Q: What does HISS+SOC give for TiAl2Si (titanium aluminum silicide) in I4/mmm?
A: The lowest zone-center optical phonon frequency (negative if imaginary) is 219.8 1/cm.

Task: estimate the HSE06 result for LiSbAs2 in I-42d.
Answer: ΔHf -0.2 eV/atom

Task: estimate the r2SCAN result for β-Mg2Si (ε_biax = +1% in the (110) plane).
Answer: elastic strain energy 1.834 meV per atom and mean in-plane stress σ∥ (positive = tensile) 1.369 GPa

Task: estimate the LAK result for Sc2AsS in R-3m.
Answer: V/N 20 Å3/atom

Q: What does HSE06 give for Au3PS4 in Pmn21?
A: The computed bandgap is 2.1 eV.

Task: estimate the r2SCAN result for K4AuICl2 in P2/m.
Answer: total (electronic + ionic) dielectric constant 5

Q: What does HSE06 give for Cs2SiCl4Br2 in I4/mmm?
A: The density ρ is 3.308 g/cm^3, the average nearest-neighbor distance is 2.606 Å, the lattice constant a is 7.553 Å, the unit-cell parameter c is 10.48 Å and the ⟨d⟩ from the Si site to its 6 NNs is 2.284 Å.

Task: estimate the r2SCAN+SOC result for the Ta-Mo compound Ta5Mo in Cmmm.
Answer: density of states within about 0.4 eV of the Fermi energy 1.131 states/eV per atom

Q: What does r2SCAN+D3(BJ) give for ordered CuSn0.5Ge0.5O3 in Pmm2 (remark: not the ground state)?
A: The ΔHf is -1.2 eV/atom.

Q: What does r2SCAN give for Al5Bi3Se3 (aluminum bismuth selenide) in Pmm2?
A: The hole effective mass (harmonic mean over directions) is 0.129 m_0.

Task: estimate the MACE-MPA-0 (machine-learned potential) result for Cs2ScAlTe4 (cesium scandium aluminum telluride) in C2 (ε_biax = +2% in the (001) plane).
Answer: elastic strain energy 1.760 meV per atom and mean in-plane stress σ∥ (positive = tensile) 0.287 GPa

Task: estimate the MACE-MPA-0 (machine-learned potential) result for MoB (molybdenum boride) in I41/amd (ε_biax = -0.8% in the (100) plane) (remark: without LO-TO splitting).
Answer: highest Γ-point phonon frequency 662 1/cm

Task: estimate the MEAM (force field) result for wurtzite AlN (ε_biax = -2.25% in the (11-20) plane, all other strains zero).
Answer: elastic strain energy 17.81 meV per atom and mean in-plane stress σ∥ (positive = tensile) -12.57 GPa

Q: What does BLYP give for wurtzite MgTe in P63mc (-2% uniaxial strain along [11-20])?
A: The lowest zone-center optical phonon frequency (negative if imaginary) is 45.70 1/cm.

Q: What does PBEsol give for HfTiSi2O8 in C222?
A: The V/N is 11 Å3/atom.

Task: estimate the TM result for Ca2HgNP in P4/mmm.
Answer: density of states within about 0.2 eV of the Fermi energy 0.205 states/eV per atom

Task: estimate the r2SCAN result for MnIrCoGe (manganese iridium cobalt germanide) in F-43m (at p = 12 GPa).
Answer: V/N 12 Å3/atom

Q: What does rVV10 give for CaMnBr5Cl in P1 (remark: doubtful)?
A: The hole effective mass (harmonic mean over directions) is 1.689 m_0.

Q: What does PET-OMAD-S (machine-learned potential) give for NiAs-type PtSn (ε_biax = -0.8% in the (11-20) plane)?
A: The lowest zone-center optical phonon frequency (negative if imaginary) is 78.69 1/cm.

Task: estimate the r2SCAN result for LiIn3P2Se2 in P-4m2.
Answer: V/N 26 Å3/atom

Q: What does HSE06 give for the Ru-Co-Al compound Ru2CoAl4 in R-3m (uniaxial strain ε = +1% along [11-20])?
A: The computed bandgap is 0.0 eV.

Q: What does AFQMC give for ilmenite-type MgGeO3?
A: The cohesive energy of the solid is 5.179 eV/atom.

Q: What does HSE06 give for the Ca-Pt-Ga compound CaPt3Ga4 in P4/mmm?
A: The bulk modulus B0 is 105 GPa.

Task: estimate the SevenNet-l3i5 (machine-learned potential) result for the Mg-La-Cd-Ag compound Mg6La4CdAg in Fmm2.
Answer: lowest zone-center optical phonon frequency (negative if imaginary) -55.39 1/cm